Computed values

LAK on r2SCAN geometries run on amorphous InGaZnO4 of low density (4.75 g/cm³), H atom (neighbours Ga at 1.56 Å (which has 3 O); nearest O at 2.70 and 2.84 Å) at an O vacancy holding one H (charge 0; as H on metal; the missing O was bonded to 2 In and 1 Ga; nearest metals Ga at 1.7 Å, In at 2.7 Å, Zn at 3.3 Å, Ga at 3.3 Å and In at 3.4 Å) (remark: not checked against measurements; a learned potential made the glass) finished: isotropic hyperfine coupling a_iso(¹H) = 3.9 MHz, principal ¹H hyperfine coupling constant of least magnitude = 2.9 MHz, ¹H hyperfine interaction along the principal axis of second-strongest coupling = 3.3 MHz, ¹H HFCC (largest-magnitude principal component) = 5.4 MHz